Simulation summary

Rb2ZrClI3Br2 (#8); PBEsol; volume: 37.1 Å³ per atom
InAl2Se3 (C2/m); rVV10; formation energy: -0.62 eV per atom